Computed values

PBE+D3(BJ) predicts that monoclinic NbSnS4 (P2/m, #10) has a near-Fermi-level density of states (DOS, window half-width ≈ 0.2 eV) of 0.446 states/eV per atom. WC gives 4H diamond (C) (-0.8% uniaxial strain along [0001]) a calculated direct band gap of 5.235 eV. In the lab, unstrained C (diamond, Fd-3m) shows a smallest direct gap of 7.0 eV (approximate, optical spectrum threshold).